Computed values

EAM (force field) run on FePtPdNi (R3m), under biaxial strain of -1% in the (10-10) plane finished: energy difference ΔE with respect to the unstrained lattice = 1.995 meV/atom, average of the two in-plane principal stresses (tension taken as positive) = -2.470 GPa
PBE0 run on Mg₃As₂O₈ (P2₁/c) finished: theoretical energy band gap = 6.28 eV
MEAM (force field) run on rock salt TiN (Fm-3m), uniaxial strain ∥ [110]: -1% finished: energy difference ΔE with respect to the unstrained lattice = 1.496 meV/atom, uniaxial tensile stress (negative in compression) = -5.057 GPa
PBE run on ordered In₀.₅Ga₀.₅P (Pmn2₁), under biaxial strain of -2.25% in the (001) plane finished: energy difference ΔE with respect to the unstrained lattice = 8.209 meV/atom, average of the two in-plane principal stresses (tension taken as positive) = -2.550 GPa
r2SCAN run on Ba₅Ti₄CrO₁₅ (Cmmm) finished: net magnetization = 0.08 μ_B/atom
GFN1-xTB (tight binding) run on CdZnGa4O8 (F-43m), at 20 GPa finished: volume = 10.0 Å^3/atom
LDA run on AlNbN₂ (R-3m) finished: volume = 9.2 Å^3/atom
rigid-ion Morse (force field) run on Zr₂GeSiO₈ (I-4), uniaxial strain ∥ [100]: -3% finished: volume = 10.1 Å^3/atom